We ran B3LYP-D4/C-PCM with 12 explicit outer waters on aqueous [Ru(OH)4(H2O)2]⁻ (octahedral, doublet) and found that its mean bond length from Ru to hydroxide is 2.037 Å, its mean bond length from Ru to water is 2.151 Å, its mean number of hydrogen bonds donated to the outer waters is 6 and its mean number of hydrogen bonds accepted from the outer waters is 8.